Simulation summary

| Formula | Case | Theory | Remark | Bader charge of the reacting Ga atom at the transition state [e] | Bader charge of the reacting As atom at the transition state [e] |
|---|---|---|---|---|---|
| pristine GaAs(110) | etch step *GaBr + Br2(g) → *GaBr-Br + Br (on 1 As), where Br is shared with Ga (Br2 splitting its Br-Br bond; once the site has reacted with 1 Br2), 1.35 nm² cell | r²SCAN+rVV10 | the molecule first splits at other atoms; the saddle covers only a later part of the step; charges from the smooth valence density | 0.98 | -0.18 |